DFT results

We ran LAK on r²SCAN geometries on an O atom (bonded to 1 In, 1 Ga and 1 Zn; 3.73 Å from the defect) at interstitial H (charge +1; as a hydroxyl; nearest metals Zn at 2.3 Å, Ga at 2.5 Å, In at 2.6 Å, Zn at 2.8 Å and In at 2.9 Å) in low-density a-InGaZnO₄ (ρ = 5.53 g/cm³) (remark: such values missed their lab check; a learned potential made the glass) and found that its oxygen-17 quadrupolar coupling C_Q is 4.79 MHz.